First-principles data

r2SCAN and r2SCAN+rVV10 gives BiIn3S4 (Cc) an ε(0) of 17.6.
r2SCAN+rVV10 and r2SCAN gives TmOI (P4/nmm, #129) a wavenumber of the most intense infrared band of 381 1/cm, an IR intensity of the most intense mode of 1174 km/mol, a total infrared absorption intensity of 1599 km/mol and a highest polar LO phonon frequency of 575 1/cm.
HSE06 + spin-orbit coupling gives n-type carriers in YCl$_{3}$ (C2/m, #12) an absolute Seebeck coefficient S(T = 300 K) at doping level N = 1e+18 cm⁻³ of -624 μV/K, an absolute Seebeck coefficient S(T = 300 K) at doping level N = 1e+19 cm⁻³ of -427 μV/K, an absolute Seebeck coefficient S(T = 300 K) at doping level N = 1e+20 cm⁻³ of -243 μV/K and an absolute Seebeck coefficient S(T = 300 K) at doping level N = 1e+21 cm⁻³ of -90 μV/K.
r2SCAN gives HoNiBi (F-43m) (at 600 K) a frequency at 50% cumulative lattice thermal conductivity for 100 nm grains of 73 1/cm and a frequency at 90% cumulative lattice thermal conductivity for 100 nm grains of 120 1/cm.
r2SCAN+U and HSE06 gives Ni$_{2}$GaSbO$_{6}$ (R3, #146) an elastic modulus c$_{15}$ of 11.3 GPa.
r2SCAN+rVV10 and r2SCAN predicts that BaAgAuGeSe$_{4}$ (C2, #5) (remark: signs depend on the cell's orientation) has a piezoelectric stress constant (e$_{34}$) of -0.06 C/m² and a piezoelectric stress constant (e$_{36}$) of -0.08 C/m².
r2SCAN+rVV10 and r2SCAN predicts that BaSrMgAs$_{2}$ (Cmc2$_{1}$, #36) (remark: signs depend on the cell's orientation) has a piezoelectric stress constant (e$_{15}$) of -0.04 C/m², a piezoelectric stress constant (e$_{24}$) of -0.44 C/m², a piezoelectric stress constant (e$_{31}$) of 0.04 C/m², a piezoelectric stress constant (e$_{32}$) of -0.24 C/m² and a piezoelectric stress constant (e$_{33}$) of 0.21 C/m².
r2SCAN predicts that AgBiW$_{2}$O$_{8}$ (I-4, #82) has a piezoelectric stress coefficient e$_{33}$ maximized over crystal orientation of 0.17 C/m², an effective d$_{33}$ along the optimum direction of 6.4 pC/N, a maximum piezoelectric strain constant in shear of 26.5 pC/N, a magnitude of the hydrostatic piezoelectric strain constant of 0.0 pC/N, a highest longitudinal piezoelectric coefficient g of 17.8 mV m/N and a maximum thickness-mode electromechanical coupling coefficient k_t² of 0.1 %.
r2SCAN gives Ba$_{2}$RuH$_{6}$ (Fm-3m, #225) (300 K) a frequency at 50% cumulative lattice thermal conductivity of 55 1/cm and a frequency at 90% cumulative lattice thermal conductivity of 103 1/cm.
r2SCAN + spin-orbit coupling predicts that chalcopyrite CuInSe$_{2}$ (remark: The undoped crystal's own electrons and holes change the coefficient by 10 μV/K or more up to 10¹⁹ per cm³ at 300 K, up to 10²⁰ at 600 K and up to 10²⁰ at 900 K, and the second set's often at heavier doping and lower temperature too. Those values, of which some even have their sign reversed, hang on the gap, and on giving electrons and holes the same relaxation time. r2SCAN can close a real gap) has a 300 K intrinsic carrier concentration of 7e+17 per cm³, a 600 K intrinsic carrier concentration of 3.9e+18 per cm³ and a 900 K intrinsic carrier concentration of 1.1e+19 per cm³.
r2SCAN predicts that Ca2BiScO6 (P21/c) (at 600 K) has a frequency at 50% cumulative lattice thermal conductivity of 58 1/cm and a frequency at 90% cumulative lattice thermal conductivity of 232 1/cm.
r2SCAN gives ZnIn$_{2}$SnO$_{6}$ (R3, #146) (600 K) a 100 × F$_{cubic}$/F$_{harmonic}$ at classical thermal displacements of 22, a percentage of the inverse lifetime of heat-carrying phonons due to four-phonon collisions of 15 and a coherence contribution to lattice thermal conductivity in percent of 15.
r2SCAN gives cubic spinel CdIn$_{2}$O$_{4}$ a shortest In–O distance of 2.19 Å and a shortest Cd–O distance of 2.20 Å.
r2SCAN predicts that HgBeSe$_{2}$ (Pna2$_{1}$, #33) (300 K) has a median MFP of heat-carrying phonons of 85 nm, a κ-weighted median phonon speed of 1.7 km s⁻¹ and a median τ of heat-carrying phonons of 42 ps.
HSE06 + spin-orbit coupling predicts that hole transport in BaIr$_{2}$B$_{2}$ (I4/mmm, #139) has an absolute Seebeck coefficient S(T = 600 K) at doping level N = 1e+18 cm⁻³ of 7 μV/K, an absolute Seebeck coefficient S(T = 600 K) at doping level N = 1e+19 cm⁻³ of 7 μV/K, an absolute Seebeck coefficient S(T = 600 K) at doping level N = 1e+20 cm⁻³ of 7 μV/K and an absolute Seebeck coefficient S(T = 600 K) at doping level N = 1e+21 cm⁻³ of 5 μV/K.
r2SCAN + spin-orbit coupling gives n-type carriers in BaCdGe (P6$_{3}$/mmc, #194) (remark: The undoped crystal's own electrons and holes change the coefficient by 10 μV/K or more up to 10²⁰ per cm³ at 300 K, up to 10²¹ at 600 K and up to 10²¹ at 900 K, and the second set's often at heavier doping and lower temperature too. Those values hang on the overlap, and on giving electrons and holes the same relaxation time. r2SCAN can close a real gap. HSE06 gives these bands no gap) a peak thermoelectric power factor per relaxation time at 300 K of 6.6 ×10¹⁰ W/(m K² s), a peak thermoelectric power factor per relaxation time at 600 K of 21 ×10¹⁰ W/(m K² s) and a peak thermoelectric power factor per relaxation time at 900 K of 33 ×10¹⁰ W/(m K² s).